First-principles data

| Compound | Symmetry | Functional | Theoretical bandgap [eV] |
|---|---|---|---|
| cubic Fr$_{2}$LaInI$_{6}$ | Fm$\bar{3}$m | SOGGA11 | 3.25 |
| tetragonal CdIn$_{5}$ | P4/mmm | HSE06 | 0.00 |
| monoclinic ordered GeS$_{0.8}$Te$_{0.2}$ | C2/m | HSE06 | 0.37 |
| Ta2NiAl3 | P63/mmc | mBEEF | 0.00 |